Simulation summary

AM05 gives a neutral vacant manganese site (VMn) in MnTi$_{2}$O$_{4}$ (I4$_{1}$/amd, no. 141) (relative to the pure elements, supercell of 28 atoms) (remark: doubtful: it includes the strain energy of another functional's geometry) an energy of formation of -0.91 eV.